Formula	System	Functional	Remark	Thermochemical threshold at 0 K [eV]
gas-phase ion-pair dissociation e⁻ + MoCl₂I → MoClI⁺ + Cl⁻ + e⁻	-	CCSD(T)//ωB97X-D3(BJ)	not checked against measurements	8.69
gas-phase dissociative ionization e⁻ + ZnH(SiMe3) → ZnH + SiMe3⁺ + 2 e⁻	-	PBE0-D3(BJ)//ωB97X-D3(BJ)	not checked against measurements	8.99
gas-phase ion-pair formation e⁻ + PMe2(OtBu) → PMe(OtBu)⁺ + CH3⁻ + e⁻	-	ωB97M-V//ωB97X-D3(BJ)	not checked against measurements	9.68
gas-phase dissociative ionization e⁻ + SiMeBr3 → SiMeBr2 + Br⁺ + 2 e⁻	-	PBE0-D3(BJ)//ωB97X-D3(BJ)	not checked against measurements	15.63
I⁺ fragment ion production via e⁻ + SnBr₂I → SnBr₂ + I⁺ + 2e⁻ in the gas phase	-	ωB97M-V//ωB97X-D3(BJ)	not checked against measurements	11.12
gas-phase ion-pair formation e⁻ + 1,4-C6H4(NH2)2 → C6H7N2⁺ (SMILES [NH]c1ccc(N)cc1) + H⁻ + e⁻	parent molecule: 1,4-diaminobenzene	ωB97M-V//ωB97X-D3(BJ)	not checked against measurements	9.51
gas-phase dissociative ionization e⁻ + TiCl4(SMe2) → TiCl4⁺ + Me2S + 2 e⁻	-	ωB97M-V//ωB97X-D3(BJ)	not checked against measurements	11.81
reaction NbF₂Cl₂(g) + e⁻ → NbF₂Cl⁺(g) + Cl(g) + 2e⁻	-	ωB97M-V//ωB97X-D3(BJ)	not checked against measurements	12.44
the gas-phase dissociative electron attachment e⁻ + CCl2Br2 → CClBr2⁻ + Cl	-	ωB97M-V//ωB97X-D3(BJ)	not checked against measurements	0.74
O⁺ fragment ion production via e⁻ + WOBr → WBr + O⁺ + 2e⁻ in the gas phase	-	ωB97M-V//ωB97X-D3(BJ)	not checked against measurements	21.22
gas-phase dissociative ionization e⁻ + InMe2(nPr) → InMe2⁺ + nPr + 2 e⁻	-	ωB97M-V//ωB97X-D3(BJ)	not checked against measurements	8.37
the gas-phase dissociative electron attachment e⁻ + BH2(NH2) → BH2⁻ + NH2	-	ωB97M-V//ωB97X-D3(BJ)	not checked against measurements; a ground state's spin is unsure	5.84